Computed values

1. a-HfO2 with a surface OH coverage of 6.7 per nm², reaction HfCl4 → HfCl3* + Cl* at a full inhibitor layer of butanethiol (bound by BuSH + OH* → C4H9S* + H2O; 3.3 per nm²), less one molecule per cell,, 1.19 nm² cell, gas at 10 Pa: transition-state theory on optB88-vdW//r²SCAN+rVV10 (remark: not checked against measurements; one patch of a glass that a learned potential made; the product can fall back, so it assumes a further step that takes 1 s; with estimated vibrations) log10 of the site-normalised net rate (s⁻¹) at 150 °C, parallel reactions not considered -8.9, log10 of the site-normalised net rate (s⁻¹) at 250 °C, parallel reactions not considered -7.2, log10 of the site-normalised net rate (s⁻¹) at 350 °C, parallel reactions not considered -6.2
2. atomic oxygen occupying a subsurface interstice of aluminum/nickel-terminated NiAl(110), the most weakly bound atom of an adsorbed layer of 10.0 O atoms/nm² (7 per cell), with the others left on the surface, most stable site 2.15 to 4.3 Å deep: RPBE on rescaled rev-vdW-DF2 geometries (remark: the same calculation in rev-vdW-DF2 missed its lab check on pure metals) ΔE relative to on-surface O 1.91 eV